Calculated properties

Ga₃RhRu₂Zr₃ (P6̄2m, No. 189); r2SCAN; ε2 at 0.5 eV excluding the intraband (Drude) term: 72; ε2 at 0.75 eV excluding the intraband (Drude) term: 40; ε2 at 1 eV excluding the intraband (Drude) term: 36; ε2 at 1.25 eV excluding the intraband (Drude) term: 21; ε2 at 1.5 eV excluding the intraband (Drude) term: 20; ε2 at 2 eV excluding the intraband (Drude) term: 19
Ga₂RuSc₄Zn (R3̄m, No. 166); r2SCAN; ε2 at 0.5 eV excluding the intraband (Drude) term: 68; ε2 at 0.75 eV excluding the intraband (Drude) term: 43; ε2 at 1 eV excluding the intraband (Drude) term: 28; ε2 at 1.25 eV excluding the intraband (Drude) term: 24; ε2 at 1.5 eV excluding the intraband (Drude) term: 21; ε2 at 2 eV excluding the intraband (Drude) term: 17
CuPSe (Pnma, No. 62); r2SCAN; ε2 at 0.5 eV excluding the intraband (Drude) term: 16; ε2 at 0.75 eV excluding the intraband (Drude) term: 7.0; ε2 at 1 eV excluding the intraband (Drude) term: 5.8; ε2 at 1.25 eV excluding the intraband (Drude) term: 4.5; ε2 at 1.5 eV excluding the intraband (Drude) term: 6.0; ε2 at 2 eV excluding the intraband (Drude) term: 6.4
Co₂GaIn₂ (Immm, No. 71); r2SCAN; ε2 at 0.5 eV excluding the intraband (Drude) term: 15; ε2 at 0.75 eV excluding the intraband (Drude) term: 17; ε2 at 1 eV excluding the intraband (Drude) term: 20; ε2 at 1.25 eV excluding the intraband (Drude) term: 21; ε2 at 1.5 eV excluding the intraband (Drude) term: 18; ε2 at 2 eV excluding the intraband (Drude) term: 19
Mo₂Te₆Ti (C2/m, No. 12); r2SCAN+rVV10; ε2 at 3 eV excluding the intraband (Drude) term: 15; ε2 at 5 eV excluding the intraband (Drude) term: 8.0
InMo₃Te₃ (P6₃/m, No. 176); r2SCAN+rVV10; ε2 at 0.5 eV excluding the intraband (Drude) term: 0.05; ε2 at 0.75 eV excluding the intraband (Drude) term: 0.88; ε2 at 1 eV excluding the intraband (Drude) term: 2.8; ε2 at 1.25 eV excluding the intraband (Drude) term: 4.5; ε2 at 1.5 eV excluding the intraband (Drude) term: 7.1; ε2 at 2 eV excluding the intraband (Drude) term: 18
Sr2CuZn4Ga3 (P-4m2); r2SCAN; ε2 at 0.5 eV excluding the intraband (Drude) term: 93; ε2 at 0.75 eV excluding the intraband (Drude) term: 44; ε2 at 1 eV excluding the intraband (Drude) term: 29; ε2 at 1.25 eV excluding the intraband (Drude) term: 24; ε2 at 1.5 eV excluding the intraband (Drude) term: 21; ε2 at 2 eV excluding the intraband (Drude) term: 18
Au₂LaY (Amm2, No. 38); r2SCAN; ε2 at 0.5 eV excluding the intraband (Drude) term: 88; ε2 at 0.75 eV excluding the intraband (Drude) term: 56; ε2 at 1 eV excluding the intraband (Drude) term: 35; ε2 at 1.25 eV excluding the intraband (Drude) term: 26; ε2 at 1.5 eV excluding the intraband (Drude) term: 22; ε2 at 2 eV excluding the intraband (Drude) term: 12
Ba₂Bi₄CaIn₂ (C2/m, No. 12); r2SCAN+rVV10; ε2 at 0.5 eV excluding the intraband (Drude) term: 6.4; ε2 at 0.75 eV excluding the intraband (Drude) term: 7.9; ε2 at 1 eV excluding the intraband (Drude) term: 7.7; ε2 at 1.25 eV excluding the intraband (Drude) term: 10; ε2 at 1.5 eV excluding the intraband (Drude) term: 11; ε2 at 2 eV excluding the intraband (Drude) term: 14
Al₈MgNi₆ (R3̄, No. 148); r2SCAN; ε2 at 3 eV excluding the intraband (Drude) term: 11; ε2 at 5 eV excluding the intraband (Drude) term: 9.3
HfYZn₁₇ (R3m, No. 160); r2SCAN; ε2 at 0.5 eV excluding the intraband (Drude) term: 68; ε2 at 0.75 eV excluding the intraband (Drude) term: 61; ε2 at 1 eV excluding the intraband (Drude) term: 45; ε2 at 1.25 eV excluding the intraband (Drude) term: 32; ε2 at 1.5 eV excluding the intraband (Drude) term: 29; ε2 at 2 eV excluding the intraband (Drude) term: 30
Li₄PbTl₃ (I4/mmm, No. 139); r2SCAN; ε2 at 3 eV excluding the intraband (Drude) term: 0.99; ε2 at 5 eV excluding the intraband (Drude) term: 5.0